Calculated properties

DFT-PBEsol run on Ba2Sn3O8 [No. 12], (110)-oriented surface, film thickness 11.4 Å finished: CBM depth below vacuum = 2.98 eV
DFT-PBEsol run on M-yttrium orthotantalate, (110)-oriented surface, film thickness 4.7 Å finished: CBM depth below vacuum = 1.88 eV
hybrid DFT (HSE06) run on FeTa2O6 [C2/m], (010) surface, 5.6 Å film finished: CBM depth below vacuum = 2.23 eV
HSEsol run on Ca2AlGeAs [No. 11], (010)-oriented surface, film thickness 8.5 Å finished: CBM depth below vacuum = 3.00 eV